At the PET-MAD-S 1.6 (machine-learned potential) level, In2Ga2N3As [Pmm2] shows a wavenumber of the lowest-lying optical phonon at the Brillouin zone centre (negative if imaginary) of 87.99 cm⁻¹.

At the PW91 level, Sn2PbSi [P-4m2] shows a wavenumber of the lowest-lying optical phonon at the Brillouin zone centre (negative if imaginary) of 34.09 cm⁻¹.

According to PET-OMat-S (machine-learned potential), tetragonal SrTiO3 [I4/mcm] ((001) biaxial strain, ε = +0.75%) has a wavenumber of the lowest-lying optical phonon at the Brillouin zone centre (negative if imaginary) of -166.5 cm⁻¹.

According to MACE-MPA-0 (machine-learned potential), NaSnNbBiO6 [F-43m] has a wavenumber of the lowest-lying optical phonon at the Brillouin zone centre (negative if imaginary) of -206.2 cm⁻¹.

At the LDA level, La2YAlO6 [R-3] shows a wavenumber of the lowest-lying optical phonon at the Brillouin zone centre (negative if imaginary) of 75.45 cm⁻¹, a mean clamped-ion dielectric constant of 4.773, a zero-frequency electronic refractive index (directional average) of 2.185 and a linear birefringence (e-ray index minus o-ray index) of -0.107.

According to PBE+D2, ordered Si0.625Ge0.375 [P-43m] has a wavenumber of the lowest-lying optical phonon at the Brillouin zone centre (negative if imaginary) of 92.97 cm⁻¹.

At the MACE-MPA-0 (machine-learned potential) level, MoZr2VN4 [P4mm] shows a wavenumber of the lowest-lying optical phonon at the Brillouin zone centre (negative if imaginary) of 21.24 cm⁻¹.

According to SevenNet-l3i5 (machine-learned potential), RbKHg2F6 [P4/mmm] has a wavenumber of the lowest-lying optical phonon at the Brillouin zone centre (negative if imaginary) of -72.15 cm⁻¹.